According to RPBE on r2SCAN geometries, Na impurity in zirconium carbide (ZrC) (space group Fm-3m, No. 225) (chemical potentials bounded by the elemental phases or spontaneous vacancy formation, competing compounds not considered) (remark: the same calculation in r2SCAN missed its lab check) has an activation energy for Zr-vacancy-mediated diffusion at equilibrium under Zr-rich conditions, referenced to the most stable site of 8.91 eV and an equilibrium activation energy for diffusion by the Zr vacancy mechanism, relative to its most stable site (C-rich limit) of 8.03 eV.

According to PBEsol on r2SCAN geometries, Sb impurity in zirconium diboride (ZrB2) (space group P6/mmm, No. 191) (chemical potentials bounded by the elemental phases or spontaneous vacancy formation, competing compounds not considered) (remark: the same calculation in r2SCAN missed its lab check; may not be converged with the cell's size; this route is in doubt) has an activation energy for Zr-vacancy-mediated diffusion at equilibrium under Zr-rich conditions, referenced to the most stable site of 11.79 eV and an equilibrium activation energy for diffusion by the Zr vacancy mechanism, relative to its most stable site (B-rich limit) of 6.91 eV.

According to DFT-r2SCAN, dissolved Mo in ZrSi2 (space group Cmcm) (rich limits set by the pure elements or spontaneous vacancies, ignoring other compounds) (remark: this method missed its lab check; this route is in doubt) has an activation energy for Zr-vacancy-mediated diffusion at equilibrium under Zr-rich conditions, referenced to the most stable site of 8.36 eV and an equilibrium activation energy for diffusion by the Zr vacancy mechanism, relative to its most stable site (Si-rich limit) of 5.87 eV.